crystal	system	method	remark	segregation energy from the ninth atomic layer to the top atomic layer (a covered site) (negative if favourable) [eV]	segregation energy from the ninth atomic layer to the top atomic layer (a threefold site next to one anion) (negative if favourable) [eV]	segregation energy from the ninth atomic layer to the third atomic layer (negative if favourable) [eV]	segregation energy from the ninth atomic layer to the fifth atomic layer (negative if favourable) [eV]	segregation energy from the ninth atomic layer to the seventh atomic layer (negative if favourable) [eV]
H-covered InP(001), 2×2 reconstructed	neutral C atom on P's site, one H on each dimer, 1.39 nm² cell	rev-vdW-DF2//r2SCAN+rVV10	r2SCAN+rVV10 missed its lab check; a carrier lies partly on the slab's underside	-0.68	0.00	-0.31	-0.10	-0.09